gas-phase reaction BCl2(NHtBu) → BCl2 + NHtBu by PBE0-D3(BJ) (remark: not checked against measurements) → bond strength as the dissociation enthalpy at T = 298 K 526.1 kJ/mol, ΔS of reaction at T = 298 K and p = 1 bar 198 J/(mol K)
gas-phase reaction Co(C5Me5)2 → Co(C5Me5) + C5Me5 by ωB97M(2)//PBE0-D3(BJ) (remark: not checked against measurements; far from the other functionals; a ground state's spin is unsure) → bond strength as the dissociation enthalpy at T = 298 K 497.4 kJ/mol
gas-phase reaction Ru(CO)4(py) → Ru(CO)4 + pyridine, py: pyridine by ωB97M-V//PBE0-D3(BJ) (remark: this method missed its lab check) → bond strength as the dissociation enthalpy at T = 298 K 102.0 kJ/mol, reaction Gibbs energy, ΔrG, at T = 298 K and p = 1 bar 54 kJ/mol, reaction Gibbs energy, ΔrG, at T = 500 K and p = 1 bar 20 kJ/mol, reaction Gibbs energy, ΔrG, at T = 700 K and p = 1 bar -15 kJ/mol
the gas-phase reaction NbCl5(py) → NbCl5 + pyridine, py: pyridine by ωB97M-V//PBE0-D3(BJ) (remark: not checked against measurements) → bond strength as the dissociation enthalpy at T = 298 K 111.1 kJ/mol, reaction Gibbs energy, ΔrG, at T = 298 K and p = 1 bar 60 kJ/mol, reaction Gibbs energy, ΔrG, at T = 500 K and p = 1 bar 24 kJ/mol, reaction Gibbs energy, ΔrG, at T = 700 K and p = 1 bar -11 kJ/mol